1. clean W(110), reaction Hf(NEtMe)4 → C12H31HfN4* + H* (by C-H scission; Hf(NEtMe)4 = tetrakis(ethylmethylamido)hafnium) at a full inhibitor layer of bis(dimethylamino)dimethylsilane (bound by SiMe2(NMe2)2 → SiC4H12N* + C2H6N*; 1.3 per nm²), less one molecule per cell,, 1.48 nm² supercell: rev-vdW-DF2//r2SCAN+rVV10 (remark: not checked against measurements) transition-state energy (relative to the separated reactants) -1.35 eV, activation barrier (from the adsorbed state) 0.38 eV, shift of the transition-state energy by the inhibitor (inhibited less uninhibited surface, each at its best site) 1.47 eV, reaction energy (from the separated reactants to the adsorbed products) -2.40 eV
2. bare Ru(0001), reaction Hf(NMe2)4 → C8H23HfN4* + H* (by C-H scission; Hf(NMe2)4 = tetrakis(dimethylamido)hafnium) at a full inhibitor layer of ethanol (bound by EtOH → C2H5O* + ½ H2; 5.7 per nm²), 1.57 nm² cell: optB88-vdW//r2SCAN+rVV10 (remark: not checked against measurements; the inhibitors move aside, over an unknown barrier) transition-state energy (relative to the separated reactants) 0.98 eV, activation barrier (from the adsorbed state) 1.80 eV, shift of the transition-state energy by the inhibitor (inhibited less uninhibited surface, each at its best site) 3.70 eV, reaction energy (from the separated reactants to the adsorbed products) 0.56 eV
3. non-crystalline SiO2 with 4.1 surface OH groups per square nanometer, reaction [C4H12NSi]* + Ru(chd)(CO)3 → [C4H12NSi]Ru(chd)(CO)2* + CO (Ru(chd)(CO)3 = tricarbonyl(1,3-cyclohexadiene)ruthenium) at a full inhibitor layer of bis(dimethylamino)dimethylsilane (bound by SiMe2(NMe2)2 + H* → SiC4H12N* + C2H7N; 2.1 per nm²), 1.45 nm² supercell: r2SCAN+rVV10 (remark: not checked against measurements; an unconfirmed saddle; one patch of a glass that a learned potential made; the slab has a lower form) transition-state energy (relative to the separated reactants) 1.22 eV, activation barrier (from the adsorbed state) 1.96 eV
4. amorphous Si3N4 with 4.3 NH2 and 4.3 NH per nm², reaction Ru(tmm)(CO)3 → Ru(tmm)(CO)2* + CO (Ru(tmm)(CO)3 = tricarbonyl(trimethylenemethane)ruthenium) at a full inhibitor layer of pivalic acid (bound by tBuCOOH + NH2* → C5H9O2* + NH3; 3.4 per nm²), less one molecule per cell,, 1.16 nm² cell: HSE06-D3(BJ)//r2SCAN+rVV10 (remark: not checked against measurements; an unconfirmed saddle; its edge-sharing tetrahedra may be unusually reactive; one patch of a glass that a learned potential made; the slab has a lower form) transition-state energy (relative to the separated reactants) 2.17 eV, activation barrier (from the adsorbed state) 2.89 eV, shift of the transition-state energy by the inhibitor (inhibited less uninhibited surface, each at its best site) 1.33 eV
5. amorphous Al2O3 with 7.2 OH per nm², reaction B2H6 → B2H6* (in which its B-H bond parts), 1.11 nm² cell: optB88-vdW//r2SCAN+rVV10 (remark: r2SCAN+rVV10 missed its lab check on barriers; one patch of a glass that a learned potential made; the slab has a lower form) transition-state energy (relative to the separated reactants) -0.13 eV
6. non-crystalline HfO2 with 6.7 surface OH groups per square nanometer, reaction O-[C3H9Si]* + Hf(NEtMe)4 → O-Hf(NEtMe)3* + [C3H9Si]NEtMe (Hf(NEtMe)4 = tetrakis(ethylmethylamido)hafnium) at a full inhibitor layer of (dimethylamino)trimethylsilane (bound by SiMe3(NMe2) + H* → SiC3H9* + C2H7N; 2.5 per nm²), less one molecule per cell,, 1.19 nm² supercell: rev-vdW-DF2//r2SCAN+rVV10 (remark: not checked against measurements; one patch of a glass that a learned potential made; other bonds change too) transition-state energy (relative to the separated reactants) 0.35 eV, reaction energy (from the separated reactants to the adsorbed products) -1.17 eV, reaction energy (from the separated reactants to the separated products) -0.67 eV
7. bare TiN(100), reaction Mo(cht)(CO)3 → Mo(cht)(CO)2* + CO* (Mo(cht)(CO)3 = tricarbonyl(cycloheptatriene)molybdenum) at a full inhibitor layer of butylphosphonic acid (bound by BuPO3H2 → PC4H10O3* + ½ H2; 5.6 per nm²), 1.78 nm² cell: rev-vdW-DF2//r2SCAN+rVV10 (remark: not checked against measurements; a surface atom is drawn up, over an unknown barrier; from a constrained structure, not a true saddle; its electronic state is in doubt) transition-state energy (relative to the separated reactants) 9.04 eV, activation barrier (from the adsorbed state) 9.42 eV, shift of the transition-state energy by the inhibitor (inhibited less uninhibited surface, each at its best site) 9.62 eV